Calculated properties

ZrSn3S7Se (space group P1), As-on-S substitution (As_S) (site 3 of 7), 1 in 14 | DD-RSH-CAM | theoretical maximum gap around the Fermi energy: 0.412 eV | theoretical occupied-unoccupied gap: 0.412 eV | net spin magnetisation per cell: 1 μ_B | highest spin magnetic moment among all atomic sites: 0.456 μ_B